Relaxed structures from a DFT study of Hf(NEtMe)4 adsorbed on bare In0.5Ga0.5As(110)

They can include metastable forms and reference structures, such as a clean host or a free molecule. Learned potentials proposed many of the starting structures, and made any amorphous part.

A slab (As40C12Ga20H32HfIn20N4), relaxed in r2SCAN+rVV10 with the first 32 atoms held:
129
Lattice="14.3476 0 0 -4.7253 13.5471 0 0 0 33" pbc="T T F"
As 2.444 0.86 5
As 12.024 4.247 5
As 7.255 7.634 5
As 2.487 11.021 5
As 9.668 0.518 5.185
As 4.9 3.905 5.185
As 0.132 7.292 5.185
As 9.711 10.679 5.185
In 9.822 3.061 5.726
In 5.054 6.448 5.726
In 0.286 9.835 5.726
In -4.482 13.222 5.726
Ga 2.691 3.124 5.833
Ga -2.077 6.511 5.833
Ga 7.503 9.898 5.833
Ga 2.734 13.285 5.833
As 5.932 0.875 7.337
In 13.05 3.345 7.277
As 1.163 4.262 7.337
In 8.282 6.731 7.277
As 10.743 7.649 7.337
In 3.514 10.118 7.277
As 5.975 11.035 7.337
In -1.255 13.505 7.277
Ga 5.899 3.35 7.38
Ga 1.131 6.737 7.38
Ga 10.71 10.124 7.38
Ga 5.942 13.51 7.38
As 13.013 0.725 7.492
As 8.245 4.112 7.492
As 3.476 7.498 7.492
As -1.292 10.885 7.492
As 9.572 0.822 9.439
As 4.721 4.238 9.388
As 9.581 11.007 9.427
As 2.253 0.716 9.51
Ga 9.532 3.31 9.462
Ga 4.682 6.717 9.518
In 11.936 6.679 9.456
As 7.047 7.466 9.508
As 0.047 7.581 9.453
Ga -0.038 10.065 9.47
In 7.123 10.088 9.492
As 2.329 10.825 9.534
In 2.389 13.446 9.464
Ga 9.517 13.492 9.494
In 2.251 3.342 9.572
As 11.9 4.059 9.555
As 8.329 4.241 11.399
As -1.225 11.025 11.412
As 13.095 0.856 11.511
In 5.901 3.316 11.522
Ga 8.247 6.698 11.521
As 10.574 7.499 11.53
Ga -1.274 13.491 11.527
As 5.801 0.705 11.575
As 3.555 7.579 11.56
Ga 3.495 10.043 11.593
Ga 13.071 3.336 11.656
In 1.077 6.668 11.739
In 10.677 10.11 11.661
As 5.847 10.841 11.661
In 5.917 13.471 11.701
As 1.095 4.036 11.835
Ga 12.067 6.443 13.081
Ga 7.462 9.773 13.133
Ga 2.63 13.206 13.095
In 9.745 3.081 13.207
In 0.25 9.904 13.197
In -4.432 13.219 13.223
In 5.048 6.584 13.469
Ga 2.576 3.037 13.641
As 2.673 0.567 13.745
As 7.505 7.426 13.73
As 4.823 3.973 13.779
As 12.044 4.123 13.78
As 2.604 10.874 13.755
As -0.258 7.456 13.921
As 9.404 0.619 13.952
As 9.509 10.761 13.96
H 2.718 8.041 14.494
H 0.574 4.921 14.985
H 0.062 3.247 15.121
H 7.145 3.024 15.418
H 2.124 6.677 15.382
C 2.832 7.529 15.459
N 2.107 3.608 15.597
C 0.691 4.013 15.58
N 4.203 6.982 15.597
H 0.871 1.074 15.865
H 8.539 4.035 15.874
H 5.176 8.858 15.86
H 6.544 5.388 15.974
H 3.245 1.943 16.221
C 7.618 3.567 16.239
Hf 3.785 4.971 16.279
H 6.118 7.45 16.336
C 5.113 7.871 16.333
H 1.295 8.633 16.449
H 2.865 9.431 16.477
C 2.362 2.492 16.565
H 0.292 4.205 16.577
C 2.369 8.465 16.56
C 1.219 1.514 16.799
C 6.683 4.647 16.772
H 7.902 2.85 17.011
N 5.375 4.169 17.209
H 0.371 1.985 17.297
H 0.969 5.933 17.308
H 1.576 0.701 17.433
H 4.794 8.006 17.37
H 2.615 2.934 17.541
H 2.553 8.051 17.548
H 7.174 5.183 17.602
H 5.804 2.224 17.946
N 2.892 5.538 18.046
C 5.445 3.204 18.285
C 1.479 5.832 18.27
H 4.461 3.064 18.734
H 0.829 3.802 18.717
H 1.384 6.814 18.756
H 6.124 3.548 19.078
C 0.748 4.807 19.134
H 4.723 5.696 19.077
H -0.313 5.059 19.203
C 3.655 5.81 19.258
H 3.477 6.84 19.602
H 1.149 4.781 20.147
H 3.383 5.145 20.088

A slab (As40C12Ga20H32HfIn20N4), relaxed in r2SCAN+rVV10 with the first 32 atoms held:
129
Lattice="14.3476 0 0 -4.7253 13.5471 0 0 0 33" pbc="T T F"
As 2.444 0.86 5
As 12.024 4.247 5
As 7.255 7.634 5
As 2.487 11.021 5
As 9.668 0.518 5.185
As 4.9 3.905 5.185
As 0.132 7.292 5.185
As 9.711 10.679 5.185
In 9.822 3.061 5.726
In 5.054 6.448 5.726
In 0.286 9.835 5.726
In -4.482 13.222 5.726
Ga 2.691 3.124 5.833
Ga -2.077 6.511 5.833
Ga 7.503 9.898 5.833
Ga 2.734 13.285 5.833
As 5.932 0.875 7.337
In 13.05 3.345 7.277
As 1.163 4.262 7.337
In 8.282 6.731 7.277
As 10.743 7.649 7.337
In 3.514 10.118 7.277
As 5.975 11.035 7.337
In -1.255 13.505 7.277
Ga 5.899 3.35 7.38
Ga 1.131 6.737 7.38
Ga 10.71 10.124 7.38
Ga 5.942 13.51 7.38
As 13.013 0.725 7.492
As 8.245 4.112 7.492
As 3.476 7.498 7.492
As -1.292 10.885 7.492
As 9.569 0.83 9.437
As 4.754 4.222 9.416
As 0.036 7.575 9.449
As 9.588 11.003 9.431
As 2.259 0.714 9.507
In 2.277 3.34 9.55
Ga 9.512 3.316 9.475
As 11.879 4.063 9.548
Ga 4.705 6.702 9.492
In 11.916 6.684 9.472
As 7.069 7.465 9.525
Ga -0.039 10.056 9.465
In 7.129 10.089 9.488
As 2.323 10.833 9.533
In 2.389 13.456 9.465
Ga 9.522 13.49 9.492
As 8.325 4.232 11.443
As -1.224 11.012 11.402
As 13.1 0.855 11.505
As 3.531 7.602 11.496
Ga -1.269 13.468 11.517
As 5.811 0.684 11.59
In 5.883 3.298 11.607
Ga 13.068 3.333 11.624
Ga 8.26 6.693 11.559
As 10.595 7.487 11.591
Ga 3.494 10.068 11.594
As 5.841 10.865 11.641
In 1.072 6.668 11.734
In 10.675 10.105 11.672
In 5.918 13.495 11.701
As 1.079 4.036 11.776
Ga -2.2 6.453 13.124
Ga 7.436 9.801 13.124
Ga 2.648 13.19 13.12
In 9.802 3.103 13.236
In 0.27 9.934 13.195
In -4.435 13.216 13.224
In 5.08 6.518 13.264
Ga 2.505 2.986 13.564
As 2.675 0.537 13.725
As 4.723 4.022 13.835
As 12.129 4.117 13.794
As 7.443 7.46 13.769
As 2.631 10.85 13.781
As -0.174 7.494 13.941
As 9.423 0.634 13.963
As 9.491 10.761 13.961
H 0.619 4.867 14.717
H 5.888 1.774 14.831
H 5.412 0.098 15.111
H 2.207 5.46 15.142
H 0.005 2.551 15.25
N 1.941 3.408 15.483
C 1.405 4.793 15.479
C 5.786 1.011 15.605
H 1.244 1.459 15.913
C 0.875 2.486 15.918
H 6.787 0.797 16.007
H 7.237 3.287 15.952
H 4.683 6.673 16.102
H 6.863 5.713 16.221
H -0.062 12.189 16.597
N 4.895 1.457 16.662
Hf 3.921 3.245 16.67
C 0.826 5.277 16.805
H 0.706 6.36 16.768
H 0.535 2.723 16.927
C 7.4 3.759 16.923
H 8.465 3.984 17.017
H -0.161 4.848 16.984
N 5.154 4.816 17.021
C 6.589 5.032 17.045
H 3.364 5.941 17.036
C 4.451 6.078 17.008
H -1.588 12.912 17.102
C -0.557 12.722 17.411
H 7.132 3.035 17.696
H 1.464 5.017 17.652
C 4.882 0.48 17.752
H 4.715 6.704 17.872
H 5.922 0.257 18.035
H 6.858 5.563 17.973
H 2.078 1.34 18.123
H -0.571 12.06 18.28
N 3.08 3.157 18.517
H 4.416 0.935 18.626
C 2.193 2.079 18.92
H 1.192 2.454 19.179
H 3.639 5.035 19.255
C 3.366 4.05 19.637
H 2.575 1.54 19.797
H 5.42 3.485 19.953
H 2.451 4.187 20.233
C 4.494 3.542 20.529
H 4.277 2.548 20.925
H 4.653 4.212 21.376

A slab (As40C12Ga20H32HfIn20N4), relaxed in r2SCAN+rVV10 with the first 32 atoms held:
129
Lattice="14.3476 0 0 -4.7253 13.5471 0 0 0 33" pbc="T T F"
As 2.444 0.86 5
As 12.024 4.247 5
As 7.255 7.634 5
As 2.487 11.021 5
As 9.668 0.518 5.185
As 4.9 3.905 5.185
As 0.132 7.292 5.185
As 9.711 10.679 5.185
In 9.822 3.061 5.726
In 5.054 6.448 5.726
In 0.286 9.835 5.726
In -4.482 13.222 5.726
Ga 2.691 3.124 5.833
Ga -2.077 6.511 5.833
Ga 7.503 9.898 5.833
Ga 2.734 13.285 5.833
As 5.932 0.875 7.337
In 13.05 3.345 7.277
As 1.163 4.262 7.337
In 8.282 6.731 7.277
As 10.743 7.649 7.337
In 3.514 10.118 7.277
As 5.975 11.035 7.337
In -1.255 13.505 7.277
Ga 5.899 3.35 7.38
Ga 1.131 6.737 7.38
Ga 10.71 10.124 7.38
Ga 5.942 13.51 7.38
As 13.013 0.725 7.492
As 8.245 4.112 7.492
As 3.476 7.498 7.492
As -1.292 10.885 7.492
As 9.563 0.82 9.437
As 4.723 4.233 9.384
In 11.935 6.644 9.443
As 9.571 11.027 9.401
As 2.246 0.712 9.524
Ga 9.535 3.306 9.458
Ga 4.697 6.712 9.49
As 7.059 7.473 9.516
As 0.039 7.575 9.451
Ga -0.029 10.063 9.468
In 7.12 10.095 9.493
As 2.336 10.829 9.54
In 2.376 13.451 9.473
Ga 9.502 13.507 9.528
In 2.253 3.342 9.574
As 11.912 4.029 9.564
As 8.292 4.233 11.369
As -1.207 10.991 11.425
Ga 8.261 6.683 11.532
As 10.586 7.495 11.505
As 3.526 7.603 11.501
Ga -1.269 13.439 11.514
As 5.781 0.704 11.588
As 13.119 0.836 11.585
In 5.842 3.327 11.565
Ga 3.517 10.072 11.605
In 10.685 10.101 11.585
Ga 13.088 3.323 11.68
In 1.068 6.651 11.735
As 5.864 10.866 11.669
In 5.922 13.505 11.701
As 1.121 4.024 11.852
Ga -2.236 6.517 13.068
Ga 7.465 9.732 13.105
Ga 2.618 13.203 13.102
In 9.74 3.136 13.176
In 5.098 6.455 13.203
In 0.289 9.903 13.221
In 9.732 13.185 13.495
As 2.593 0.587 13.691
Ga 2.636 3.028 13.666
As 12.028 4.207 13.754
As 7.444 7.404 13.753
As 2.636 10.87 13.78
As 9.372 0.677 13.932
As 4.889 3.98 13.893
As -0.188 7.459 13.946
As 9.564 10.612 13.881
H 12.187 1.315 14.872
H 0.164 4.163 14.926
H 1.544 5.256 15.014
H 7.114 12.177 15.031
H -0.756 2.331 15.083
H -0.651 12.017 15.183
H -1.348 10.386 15.438
C 13.047 1.49 15.528
C 1.039 4.426 15.522
N 13.921 0.315 15.634
N 1.965 3.286 15.688
H -3.088 12.025 15.718
C -1.082 11.333 15.92
H 4.393 2.129 16.115
H 3.565 4.617 16.069
C 7.174 12.426 16.094
Hf 1.438 1.166 16.325
H 6.452 13.22 16.283
H 12.667 1.805 16.506
H 0.7 4.816 16.487
C -2.345 11.943 16.522
H 9.233 11.942 16.464
C 8.587 12.822 16.492
C 3.052 3.786 16.566
H -0.328 11.116 16.678
H 6.865 11.547 16.662
C 4.044 2.715 16.969
N -2.162 13.247 17.15
H -2.775 11.237 17.252
H 4.923 3.169 17.428
H -0.219 3.44 17.451
H 2.585 4.203 17.466
H 8.58 13.191 17.527
H 3.611 2.045 17.713
H -0.185 13.179 17.937
N 0.673 1.685 18.155
C -1.234 13.187 18.26
C -0.121 2.888 18.386
H 13.202 2.595 18.671
H 3.354 0.489 18.93
H -1.402 12.277 18.854
H -3.706 13.386 19.104
C 0.642 0.833 19.336
H 1.47 4.074 19.271
C 0.426 3.819 19.465
H -0.152 4.744 19.492
H 13.959 0.727 19.706
H 1.237 1.24 20.163
H 0.371 3.364 20.455

A slab (As40C12Ga20H32HfIn20N4), relaxed in r2SCAN+rVV10 with the first 32 atoms held:
129
Lattice="14.3476 0 0 -4.7253 13.5471 0 0 0 33" pbc="T T F"
As 2.444 0.86 5
As 12.024 4.247 5
As 7.255 7.634 5
As 2.487 11.021 5
As 9.668 0.518 5.185
As 4.9 3.905 5.185
As 0.132 7.292 5.185
As 9.711 10.679 5.185
In 9.822 3.061 5.726
In 5.054 6.448 5.726
In 0.286 9.835 5.726
In -4.482 13.222 5.726
Ga 2.691 3.124 5.833
Ga -2.077 6.511 5.833
Ga 7.503 9.898 5.833
Ga 2.734 13.285 5.833
As 5.932 0.875 7.337
In 13.05 3.345 7.277
As 1.163 4.262 7.337
In 8.282 6.731 7.277
As 10.743 7.649 7.337
In 3.514 10.118 7.277
As 5.975 11.035 7.337
In -1.255 13.505 7.277
Ga 5.899 3.35 7.38
Ga 1.131 6.737 7.38
Ga 10.71 10.124 7.38
Ga 5.942 13.51 7.38
As 13.013 0.725 7.492
As 8.245 4.112 7.492
As 3.476 7.498 7.492
As -1.292 10.885 7.492
As 9.583 0.823 9.444
As 4.777 4.217 9.434
As 0.019 7.592 9.436
As 9.584 11.001 9.428
As 2.248 0.686 9.509
In 2.312 3.309 9.492
Ga 9.499 3.304 9.473
As 11.865 4.057 9.543
Ga 4.714 6.702 9.485
In 11.905 6.681 9.481
As 7.079 7.461 9.527
Ga -0.051 10.074 9.478
In 7.127 10.086 9.489
As 2.313 10.837 9.529
In 2.401 13.46 9.461
Ga 9.5 13.486 9.527
As 8.318 4.224 11.445
As 3.55 7.612 11.481
As -1.211 10.992 11.46
Ga -1.265 13.454 11.515
As 5.797 0.697 11.565
As 13.133 0.809 11.589
Ga 13.03 3.27 11.607
Ga 8.266 6.684 11.568
As 10.606 7.488 11.609
Ga 3.484 10.08 11.588
As 5.822 10.868 11.621
In 5.865 3.317 11.677
As 1.031 4.074 11.655
In 1.094 6.7 11.692
In 10.675 10.116 11.664
In 5.924 13.495 11.719
Ga 2.65 3.007 13.119
Ga -2.178 6.433 13.119
Ga 2.597 13.184 13.1
In 9.807 3.098 13.227
In 5.073 6.46 13.229
Ga 7.357 9.796 13.162
In 0.275 9.863 13.253
In -4.469 13.356 13.54
As 2.719 0.663 13.7
As 12.148 4.098 13.78
As 7.42 7.433 13.757
As 2.626 10.852 13.785
As 9.35 0.638 13.947
As 9.446 10.764 13.885
As 4.689 3.999 13.962
As -0.112 7.387 13.959
H 12.203 1.451 14.993
H 6.384 10.201 15.023
H 7.275 13.249 14.984
H -0.022 2.379 15.295
H -1.969 10.201 15.37
C 12.436 0.532 15.545
H 6 11.819 15.643
N 13.897 0.354 15.669
H 10.406 8.726 15.86
C 6.345 10.835 15.96
H 1.272 1.474 16.066
C 0.19 1.628 16.07
H -1.611 12.591 16.088
H -2.396 7.952 16.229
C -2.343 10.084 16.409
H 11.923 0.596 16.513
H 7.947 8.795 16.54
C 11.276 8.76 16.518
H 5.544 10.371 16.549
N 7.592 10.878 16.634
Hf 9.319 11.981 16.731
N -3.126 11.255 16.755
H -1.447 10.051 17.046
C -2.244 12.394 16.963
H -2.815 13.316 17.148
C 7.971 9.621 17.268
C -0.249 2.182 17.416
H 13.036 2.429 17.425
H 10.953 8.573 17.544
H 0.3 3.104 17.619
H 9.031 9.694 17.58
H -1.591 12.248 17.835
H -0.052 1.47 18.219
H 6.105 9.121 18.264
C 7.158 9.267 18.508
H 7.014 12.745 18.462
N 9.102 12.567 18.671
H 7.526 8.338 18.95
C 7.796 12.925 19.201
H 7.235 10.061 19.251
H -3.245 12.754 19.273
H 12.486 0.439 19.489
C -4.228 12.591 19.716
H 10.431 10.464 19.888
H 7.537 12.338 20.093
H -4.411 13.447 20.383
C 10.162 11.303 20.534
H 9.195 11.085 20.991
H -3.445 11.372 21.334

The free adsorbate (C12H32HfN4), relaxed in r2SCAN+rVV10:
49
C12H32HfN4
Hf 0.219 0.287 0.215
C -2.557 -0.308 2.927
C -1.74 0.873 2.408
N -0.341 0.571 2.149
C 0.445 0.386 3.35
H -2.521 -1.128 2.207
H -2.173 -0.672 3.881
H -3.6 -0.022 3.076
H -1.812 1.714 3.116
H -2.2 1.231 1.476
H 0.121 -0.475 3.95
H 1.494 0.226 3.091
H 0.396 1.272 4
C -1.877 -3.196 -0.397
C -1.063 -2.186 -1.203
N -1.212 -0.808 -0.768
C -2.521 -0.261 -1.063
H -2.947 -2.993 -0.463
H -1.592 -3.16 0.657
H -1.709 -4.211 -0.764
H -0.003 -2.457 -1.144
H -1.341 -2.271 -2.268
H -2.791 -0.412 -2.12
H -2.533 0.818 -0.881
H -3.326 -0.7 -0.455
C -0.364 2.419 -3.066
C 0.72 2.018 -2.07
N 0.33 2.108 -0.671
C 0.102 3.456 -0.202
H -0.011 2.293 -4.091
H -0.652 3.463 -2.941
H -1.252 1.798 -2.928
H 1.015 0.977 -2.282
H 1.625 2.623 -2.247
H -0.08 3.445 0.874
H -0.762 3.937 -0.68
H 0.976 4.098 -0.389
C 3.67 -1.18 -1.646
C 3.282 -0.31 -0.453
N 2.008 -0.66 0.143
C 2.001 -1.931 0.843
H 3.787 -2.226 -1.361
H 4.619 -0.847 -2.073
H 2.905 -1.125 -2.423
H 3.231 0.735 -0.773
H 4.077 -0.366 0.308
H 2.769 -1.967 1.63
H 2.156 -2.794 0.182
H 1.031 -2.087 1.339
